Calculated properties

crystal, system, functional, remark, result
aqueous-phase reaction [Mn(C2H8N2)(H2O)4]²⁺ + C2H8N2 → [Mn(C2H8N2)2(H2O)2]²⁺ + 2 H2O, "ligand, in any protonation state: ethylenediamine", ωB97M-V/SMD//B3LYP-D4 with no outer waters, this method missed its lab check; the method's mean absolute error on like measurements is 9.3 log units, log10 of the stability constant at 25 °C 7.3; standard Gibbs free energy of reaction at 25 °C -41.5 kJ mol⁻¹
aqueous-phase reaction [Zn(C2H8N2)2(H2O)2]²⁺ + C2H8N2 → [Zn(C2H8N2)3]²⁺ + 2 H2O, "ligand, in any protonation state: ethylenediamine", r2SCAN-D4/SMD//B3LYP-D4 with no outer waters, the same calculation in ωB97M-V/SMD missed its lab check; the method's mean absolute error on like measurements is 10.1 log units, log10 of the stability constant at 25 °C 7.4
ligand-exchange equilibrium [Ce(H2O)8]³⁺ + C3H6NO3⁻ ⇄ [Ce(C3H6NO3)(H2O)6]²⁺ + 2 H2O in aqueous medium, "ligand, in any protonation state: L-serinate", ωB97M-V/SMD//B3LYP-D4 with no outer waters, this method missed its lab check; the method's mean absolute error on like measurements is 9.3 log units, log10 of the stability constant at 25 °C 11.1; standard Gibbs free energy of reaction at 25 °C -63.4 kJ mol⁻¹
formation of [Mn(C2H3O2)2(H2O)3] from [Mn(C2H3O2)(H2O)4]⁺ and C2H3O2⁻ in aqueous solution with loss of H2O, "ligand, in any protonation state: acetate", ωB97M-V/SMD//B3LYP-D4 with 12 explicit outer waters, this method missed its lab check; the method's mean absolute error on like measurements is 2.5 log units; a structure keeps a stray imaginary mode, log10 of the stability constant at 25 °C 3.0; standard Gibbs free energy of reaction at 25 °C -17.1 kJ mol⁻¹
the aqueous equilibrium [Co(C3H2O4)(H2O)4]⁺ + C3H2O4²⁻ ⇌ [Co(C3H2O4)2(H2O)2]⁻ + 2 H2O, "ligand, in any protonation state: malonate", ωB97M-V/C-PCM//B3LYP-D4 with no outer waters, the same calculation in ωB97M-V/SMD missed its lab check, log10 of the stability constant at 25 °C 30.4
formation of [Sn(H3SiO4)2(H2O)2] from [Sn(H3SiO4)(H2O)3]⁺ and H3SiO4⁻ in aqueous solution with loss of H2O, "ligand, in any protonation state: silicate", r2SCAN-D4/SMD//B3LYP-D4 with 12 explicit outer waters, the same calculation in ωB97M-V/SMD missed its lab check; the method's mean absolute error on like measurements is 2.9 log units, log10 of the stability constant at 25 °C 4.0
binding of C3H2O4²⁻ to [Ce(C3H2O4)2(H2O)4]⁻ in water to give [Ce(C3H2O4)3(H2O)2]³⁻ and 2 H2O, "ligand, in any protonation state: malonate", ωB97M-V/C-PCM//B3LYP-D4 with no outer waters, the same calculation in ωB97M-V/SMD missed its lab check, log10 of the stability constant at 25 °C 11.5
displacement of 2 H2O from aqueous [Ir(H2O)6]³⁺ by one C2H8N2 to form [Ir(C2H8N2)(H2O)4]³⁺, "ligand, in any protonation state: ethylenediamine", ωB97M-V/SMD//B3LYP-D4 with 12 explicit outer waters plus a DLPNO-CCSD(T) correction found without them, the same calculation in ωB97M-V/SMD missed its lab check; the method's mean absolute error on like measurements is 2.3 log units; a structure keeps a stray imaginary mode, log10 of the stability constant at 25 °C 30.8
the aqueous equilibrium [Ge(H2O)4]²⁺ + C4H4O6²⁻ ⇌ [Ge(C4H4O6)(H2O)] + 3 H2O, "ligand, in any protonation state: L-tartrate", LC-ωPBE-D3(BJ)/SMD//B3LYP-D4 with no outer waters, the same calculation in ωB97M-V/SMD missed its lab check; the method's mean absolute error on like measurements is 10.4 log units, log10 of the stability constant at 25 °C 29.0
the aqueous equilibrium [Pd(CH3N5)(OH)(H2O)2]⁺ + CH2N5⁻ ⇌ [Pd(CH2N5)(CH3N5)(OH)(H2O)] + H2O, "ligand, in any protonation state: 5-aminotetrazolate", ωB97M-V/SMD//B3LYP-D4 with 12 explicit outer waters plus a DLPNO-CCSD(T) correction found without them, the same calculation in ωB97M-V/SMD missed its lab check; the method's mean absolute error on like measurements is 2.3 log units, log10 of the stability constant at 25 °C 9.0
reaction [Co(C5H7O2)(H2O)4]⁺ + C5H7O2⁻ ⇌ [Co(C5H7O2)2(H2O)2] + 2 H2O in aqueous solution, "ligand, in any protonation state: acetylacetonate", r2SCAN-D4/SMD//B3LYP-D4 with no outer waters, the same calculation in ωB97M-V/SMD missed its lab check; the method's mean absolute error on like measurements is 10.1 log units, log10 of the stability constant at 25 °C 13.1
complex formation step C6H15NO3 + [Al(H2O)6]³⁺ ⇌ [Al(C6H15NO3)(H2O)5]³⁺ + H2O in aqueous medium, "ligand, in any protonation state: triethanolamine", LC-ωPBE-D3(BJ)/SMD//B3LYP-D4 with no outer waters, the same calculation in ωB97M-V/SMD missed its lab check; the method's mean absolute error on like measurements is 10.4 log units, log10 of the stability constant at 25 °C 14.6